Simulation summary

r²SCAN+rVV10 predicts that K₂UO₄ (I4/mmm, #139) has a net magnetic moment of 0.00 μB/atom.
r²SCAN, from the optical spectrum gives Sn₂As₁₂P₇ (P3̄, #147) (wavelength: 633, thickness: 10) a plasma energy of the free electrons of 2.40 eV.